Simulation summary

| crystal | space group | case | method | remark | result |
|---|---|---|---|---|---|
| Al3Zr | I4/mmm | free-standing 3.66 nm thick (001) film, D023 structure, 25 atomic layers, both faces Al-terminated and cut 2.14 Å above the next Al/Zr layer, 300 K, current along [110] | PBEsol on rescaled r2SCAN geometries | not checked against measurements | width-normalised ballistic conductance for a chemical potential shift of -0.2 eV 19.2 G₀/nm; width-normalised ballistic conductance for a chemical potential shift of -0.1 eV 20.0 G₀/nm; width-normalised ballistic conductance for a chemical potential shift of +0.1 eV 21.5 G₀/nm; width-normalised ballistic conductance for a chemical potential shift of +0.2 eV 23.7 G₀/nm |
| Pd2Al3 | P-3m1 | free-standing 1.03 nm thick (0001) film, 10 atomic layers, both faces Al-terminated and cut 1.02 Å above the next Pd layer, 300 K, current along [1-100] | r2SCAN | not checked against measurements | ballistic-limit G/W 6.84 G₀/nm; ballistic conductance normalised to cross-sectional area 0.513 ×10¹⁵ S/m²; ratio of ballistic conductance per cross-sectional area to that of the bulk 0.937; conductivity normalised by its bulk value at the same constant τ 0.992 |
| Mo3Si | Pm-3n | free-standing 1.41 nm thick (100) film, 11 atomic layers, both faces Mo/Si-terminated, 300 K, current along the more conductive in-plane <100> axis | PBEsol + non-self-consistent spin-orbit coupling on rescaled r2SCAN geometries | not checked against measurements | width-normalised ballistic conductance for a chemical potential shift of -0.2 eV 11.0 G₀/nm; width-normalised ballistic conductance for a chemical potential shift of -0.1 eV 12.4 G₀/nm; width-normalised ballistic conductance for a chemical potential shift of +0.1 eV 13.0 G₀/nm; width-normalised ballistic conductance for a chemical potential shift of +0.2 eV 12.8 G₀/nm |
| copper (Cu) | Fm3̄m | suspended (111)-oriented film, 3.1 nm in thickness,, slab of 15 atomic layers, ordered O adlayer (9 atoms/nm²) on the top surface, 300 K, transport along [101̄] | PBEsol on rescaled r2SCAN geometries | not checked against measurements; functionals differ widely on its moments | ballistic-limit G/W 34.6 G₀/nm; ballistic conductance normalised to cross-sectional area 0.868 ×10¹⁵ S/m²; ratio of ballistic conductance per cross-sectional area to that of the bulk 0.734; conductivity normalised by its bulk value at the same constant τ 0.555; ballistic conductance normalized to the clean-film value in the same crystallographic direction 0.738 |